With r2SCAN+rVV10, we obtain for MgSb$_{2}$F$_{8}$ (space group No. 12) a mean Bader atomic volume of magnesium of 4.7 Å^3, a mean Bader atomic volume of antimony of 16.7 Å^3 and a mean Bader atomic volume of fluorine of 15.2 Å^3. Calculations on YLa$_{5}$P$_{6}$ (space group No. 12) with r2SCAN+rVV10 yield a bulk-to-shear modulus ratio of 1.59, a longitudinal elastic wave velocity (v$_{l}$) of 5.41 km/s, a shear wave velocity of 3.17 km/s, an average elastic wave velocity v$_{m}$ of 3.51 km/s, a θ$_{D}$ of 349 K and a κ$_{L}$,min of 0.73 W m⁻¹ K⁻¹. With r2SCAN, we obtain for GaMg (space group No. 123) an unscreened Drude plasma frequency ħω_p of 9.91 eV, a minimum Drude plasma frequency over polarization directions of 9.37 eV, an energy of the lowest plasmon mode of 13.24 eV, a LSPR quality factor −ε′/ε″ (λ = 633 nm) of 0.76, a percentage of solar radiation absorbed by an opaque slab of 17 % and a T$_{vis}$ of a 10 nm film of 20 %. With r2SCAN, we obtain for GaMnHf$_{2}$ (space group No. 123) a mean atomic volume of 17 Å³/atom. Calculations on CeRuIn2 (space group Cmcm) with r2SCAN yield an ε′(633 nm) of 3.1 and an imaginary part of the dielectric constant at a wavelength of 633 nm of 23. Calculations on ordered Ta$_{0.5}$Nb$_{0.5}$Ir (space group No. 123) with r2SCAN yield an interband imaginary permittivity ε″ at 0.5 eV of 40, an interband imaginary permittivity ε″ at 0.75 eV of 23, an interband imaginary permittivity ε″ at 1 eV of 12, an interband imaginary permittivity ε″ at 1.25 eV of 6.2, an interband imaginary permittivity ε″ at 1.5 eV of 5.7 and an interband imaginary permittivity ε″ at 2 eV of 18. With HSE06, we obtain for La$_{3}$PTe$_{2}$ (space group No. 164) a calculated VBM–CBM gap of 0.0 eV. Calculations on gadolinium iodate (space group No. 14) with r2SCAN yield a Gd-projected spin moment magnitude from a calculation with spin-orbit coupling of 6.86 Bohr magnetons and a net spin moment with SOC of 6.97 μB per formula unit.